{"compound": "the gas-phase reaction SiBr4 → SiBr3 + Br", "method": "a collision-limit estimate on r²SCAN-D4//PBE0-D3(BJ)", "remark": "not checked against measurements", "log10 of an upper bound on the high-pressure rate constant in s⁻¹ at 200 °C": -21.0, "log10 of an upper bound on the high-pressure rate constant in s⁻¹ at 300 °C": -14.3, "log10 of an upper bound on the high-pressure rate constant in s⁻¹ at 400 °C": -9.5}